First-principles data

r²SCAN+DMFT at 600 K with a fixed double counting gives hexagonal CoFe4Th (P-6m2) a resistivity change with the assumed scattering rate scaled by 0.1 of 12 % and an electronic contribution to the thermal conductivity of the paramagnetic phase at 600 K (DMFT) of 16.8 W m⁻¹ K⁻¹.
r²SCAN+DMFT at 600 K with a fixed double counting predicts that hexagonal GaCoHf (P-62m) has a resistivity change with the assumed scattering rate scaled by 0.1 of 81 %.
r²SCAN+DMFT at 600 K with a fixed double counting predicts that D03 AlFe3 has a resistivity change with the assumed scattering rate scaled by 0.1 of 8 %, a S²σ (paramagnetic, DMFT, T = 600 K) of 3.4 μW/(cm K²) and an electronic contribution to the thermal conductivity of the paramagnetic phase at 600 K (DMFT) of 7.0 W m⁻¹ K⁻¹.
r²SCAN+DMFT at 600 K with J = 1.15 eV and a fixed double counting predicts that ZrMnIr (Imma) (j: 1.15, double counting: fixed, bands: r2scan, kelvin: 600) has a resistivity change with the assumed scattering rate scaled by 0.1 of 6 %, a S²σ (paramagnetic, DMFT, T = 600 K) of 0.0 μW/(cm K²) and an electronic contribution to the thermal conductivity of the paramagnetic phase at 600 K (DMFT) of 11.9 W m⁻¹ K⁻¹.
r²SCAN+DMFT at 600 K with a fixed double counting predicts that ScMn6Sn4Ge2 (P6/mmm) has a resistivity change with the assumed scattering rate scaled by 0.1 of 1 %, a S²σ (paramagnetic, DMFT, T = 600 K) of 0.1 μW/(cm K²) and an electronic contribution to the thermal conductivity of the paramagnetic phase at 600 K (DMFT) of 6.4 W m⁻¹ K⁻¹.
r²SCAN+DMFT at 600 K with a fixed double counting predicts that L12 Fe3Ge has a resistivity change with the assumed scattering rate scaled by 0.1 of 7 %, a S²σ (paramagnetic, DMFT, T = 600 K) of 0.1 μW/(cm K²) and an electronic contribution to the thermal conductivity of the paramagnetic phase at 600 K (DMFT) of 12.1 W m⁻¹ K⁻¹.
r²SCAN+DMFT at 600 K with a fixed double counting gives orthorhombic Ga6Fe6Y (Immm) a resistivity change with the assumed scattering rate scaled by 0.1 of 7 %, a S²σ (paramagnetic, DMFT, T = 600 K) of 0.2 μW/(cm K²) and an electronic contribution to the thermal conductivity of the paramagnetic phase at 600 K (DMFT) of 9.8 W m⁻¹ K⁻¹.
r²SCAN+DMFT at 600 K with J = 0.2 eV and a fixed double counting gives cubic Ni7Fe (Fm-3m) (j: 0.2, double counting: fixed, bands: r2scan, kelvin: 600) a resistivity change with the assumed scattering rate scaled by 0.1 of 51 %.
r²SCAN+DMFT at 600 K with a fixed double counting gives orthorhombic Co6Fe5TiDy (Imm2) a resistivity change with the assumed scattering rate scaled by 0.1 of 7 % and an electronic contribution to the thermal conductivity of the paramagnetic phase at 600 K (DMFT) of 14.9 W m⁻¹ K⁻¹.
r²SCAN+DMFT at 600 K with a fixed double counting gives tetragonal IrFe5Si2 (P-4m2) a resistivity change with the assumed scattering rate scaled by 0.1 of 4 %, a S²σ (paramagnetic, DMFT, T = 600 K) of 2.7 μW/(cm K²) and an electronic contribution to the thermal conductivity of the paramagnetic phase at 600 K (DMFT) of 8.5 W m⁻¹ K⁻¹.
r²SCAN+DMFT at 600 K with a fixed double counting predicts that orthorhombic Co5Ti (Cmmm) has a resistivity change with the assumed scattering rate scaled by 0.1 of 58 %.
r²SCAN+DMFT at 600 K with a fixed double counting predicts that cubic AlCo4Zr (F-43m) has a resistivity change with the assumed scattering rate scaled by 0.1 of 75 %.
r²SCAN+DMFT at 600 K with a fixed double counting gives orthorhombic Sn3FeMn2 (Cmmm) a resistivity change with the assumed scattering rate scaled by 0.1 of 4 %, a S²σ (paramagnetic, DMFT, T = 600 K) of 0.6 μW/(cm K²) and an electronic thermal conductivity at 600 K from DMFT of 6.67 W m⁻¹ K⁻¹.
r²SCAN+DMFT at 600 K with a fixed double counting predicts that hexagonal Al2MnSi (P6_3/mmc) has a resistivity change with the assumed scattering rate scaled by 0.1 of 83 %.
r²SCAN+DMFT at 600 K with a fixed double counting predicts that Er2Fe3Al (R-3m) has a resistivity change with the assumed scattering rate scaled by 0.1 of 16 % and an electronic contribution to the thermal conductivity of the paramagnetic phase at 600 K (DMFT) of 13.7 W m⁻¹ K⁻¹.
r²SCAN+DMFT at 600 K with J = 1.25 eV and a fixed double counting gives hexagonal Mn3Ti2Ge (P6_3/mmc) (j: 1.25, double counting: fixed, bands: r2scan, kelvin: 600) a resistivity change with the assumed scattering rate scaled by 0.1 of 1 %, a S²σ (paramagnetic, DMFT, T = 600 K) of 0.0 μW/(cm K²) and an electronic contribution to the thermal conductivity of the paramagnetic phase at 600 K (DMFT) of 8.3 W m⁻¹ K⁻¹.
r²SCAN+DMFT at 600 K with a fixed double counting predicts that orthorhombic Al4Mn3 (Immm) has a resistivity change with the assumed scattering rate scaled by 0.1 of 2 %, a S²σ (paramagnetic, DMFT, T = 600 K) of 0.3 μW/(cm K²) and an electronic contribution to the thermal conductivity of the paramagnetic phase at 600 K (DMFT) of 7.5 W m⁻¹ K⁻¹.
r²SCAN+DMFT at 600 K with a fixed double counting predicts that tetragonal RuAs2O6 (P4_2/mnm) (double counting: fixed, bands: r2scan, kelvin: 600) has a resistivity change with the assumed scattering rate scaled by 0.1 of 72 %.
r²SCAN+DMFT at 600 K with a fixed double counting gives orthorhombic Mn3WB4 (Pmm2) (double counting: fixed, bands: r2scan, kelvin: 600) a resistivity change with the assumed scattering rate scaled by 0.1 of 10 %, a S²σ (paramagnetic, DMFT, T = 600 K) of 0.5 μW/(cm K²) and an electronic contribution to the thermal conductivity of the paramagnetic phase at 600 K (DMFT) of 13.3 W m⁻¹ K⁻¹.
r²SCAN+DMFT at 600 K with J = 0.95 eV and a fixed double counting predicts that monoclinic Al2Fe8Si (C2/m) (j: 0.95, double counting: fixed, bands: r2scan, kelvin: 600) has a resistivity change with the assumed scattering rate scaled by 0.1 of 2 %, a S²σ (paramagnetic, DMFT, T = 600 K) of 0.3 μW/(cm K²) and an electronic contribution to the thermal conductivity of the paramagnetic phase at 600 K (DMFT) of 9.0 W m⁻¹ K⁻¹.
r²SCAN+DMFT at 600 K with a fixed double counting predicts that rhombohedral GaCo4Fe2Si (R-3m) has a resistivity change with the assumed scattering rate scaled by 0.1 of 9 %, a S²σ (paramagnetic, DMFT, T = 600 K) of 5.7 μW/(cm K²) and an electronic contribution to the thermal conductivity of the paramagnetic phase at 600 K (DMFT) of 9.2 W m⁻¹ K⁻¹.
r²SCAN+DMFT at 600 K with a fixed double counting predicts that monoclinic Ni3Fe7 (C2/m) has a resistivity change with the assumed scattering rate scaled by 0.1 of 8 %, a S²σ (paramagnetic, DMFT, T = 600 K) of 0.0 μW/(cm K²) and an electronic contribution to the thermal conductivity of the paramagnetic phase at 600 K (DMFT) of 18.4 W m⁻¹ K⁻¹.
r²SCAN+DMFT at 600 K with J = 1.1 eV and a fixed double counting gives rhombohedral AlFe3Tb2 (R-3m) (j: 1.1, double counting: fixed, bands: r2scan, kelvin: 600) a resistivity change with the assumed scattering rate scaled by 0.1 of 9 %, a S²σ (paramagnetic, DMFT, T = 600 K) of 0.1 μW/(cm K²) and an electronic contribution to the thermal conductivity of the paramagnetic phase at 600 K (DMFT) of 12.2 W m⁻¹ K⁻¹.
r²SCAN+DMFT at 600 K with a fixed double counting predicts that orthorhombic MnHfAs (Pnma) has a resistivity change with the assumed scattering rate scaled by 0.1 of 1 %, a S²σ (paramagnetic, DMFT, T = 600 K) of 0.1 μW/(cm K²) and an electronic contribution to the thermal conductivity of the paramagnetic phase at 600 K (DMFT) of 6.5 W m⁻¹ K⁻¹.